Computed values

compound; system; theory; remark; NQCC C_Q for ¹⁷O [MHz]
amorphous mixed oxide of indium, gallium and zinc in the atomic proportions 2:1:2; "O atom (bonded to 3 In and 1 Ga; 3.46 Å from the defect) at interstitial H (charge +1; as a hydroxyl; nearest metals In at 2.6 Å, In at 2.7 Å, Zn at 2.7 Å, Zn at 2.8 Å and Zn at 3.0 Å)"; HSE06 on r²SCAN geometries; "such values missed their lab check; a learned potential made the glass; the sign means little, as η is near 1"; 1.96